Calculated properties

SevenNet-l3i5 (machine-learned potential) gives the calcium cadmium molybdenum oxide CaCdMo2O8 (I-4, tetragonal) (remark: without LO-TO splitting) a highest-frequency Γ mode without LO–TO splitting of 830 cm^-1.

SevenNet-0 (machine-learned potential) predicts that the calcium aluminum gallium nitride Ca2AlGaN2 (P4mm, tetragonal) (remark: without LO-TO splitting) has a highest-frequency Γ mode without LO–TO splitting of 638 cm^-1.

DFT (PBEsol) predicts that ordered GeSe0.25Te0.75 (Pm, monoclinic) (remark: without LO-TO splitting) has a highest-frequency Γ mode without LO–TO splitting of 167 cm^-1.

DFT (PBEsol) predicts that the vanadium manganese cobalt germanide VMnCoGe (P4mm, tetragonal) (remark: without LO-TO splitting) has a highest-frequency Γ mode without LO–TO splitting of 338 cm^-1.

DFT (PBEsol) predicts that PdCu2Sn4 (C2/m) (remark: without LO-TO splitting) has a highest-frequency Γ mode without LO–TO splitting of 197 cm^-1.

DFT (PBEsol) gives CuInOTe (P4/nmm, tetragonal) (remark: without LO-TO splitting) a highest-frequency Γ mode without LO–TO splitting of 514 cm^-1.

DFT (r2SCAN) predicts that the magnesium gold aluminum telluride Mg2AuAlTe4 (I-42m, tetragonal) (remark: without LO-TO splitting) has a highest-frequency Γ mode without LO–TO splitting of 307 cm^-1.

MACE-MPA-0 (machine-learned potential) predicts that Pb2Sn2SeS3 (Cmmm) (remark: without LO-TO splitting) has a highest-frequency Γ mode without LO–TO splitting of 219 cm^-1.

PET-MAD-S 1.6 (machine-learned potential) gives CdHgSTe (R3m, rhombohedral) (remark: without LO-TO splitting) a highest-frequency Γ mode without LO–TO splitting of 268 cm^-1.

EAM (force field) predicts that intermetallic TiCu2Al (P6_3/mmc, hexagonal) (remark: without LO-TO splitting) has a highest-frequency Γ mode without LO–TO splitting of 287 cm^-1.

DFT (r2SCAN) gives intermetallic Mn3Pt4Cu (P4/mmm, tetragonal) (remark: not the ground state; doubtful: it relaxed to a cell whose proportions differ from the given one's by over 8%; without LO-TO splitting) a highest-frequency Γ mode without LO–TO splitting of 259 cm^-1.

PET-OMat-S+D3(BJ) (machine-learned potential) gives CH3N3O2Se (P-1, triclinic) (at a pressure of 8 GPa) (remark: without LO-TO splitting) a highest-frequency Γ mode without LO–TO splitting of 3160 cm^-1.